compound & symmetry & method & refractive index at 589 nm (at 13° from c) & refractive index at 589 nm (along b) & refractive index at 589 nm (at 15° from a) \\
\hline
monoclinic calcium tungsten oxide CaW$_{2}$O$_{6}$ & No. 12 & r2SCAN+U shifted to the HSE06 gap & 2.05 & 2.39 & 2.69 \\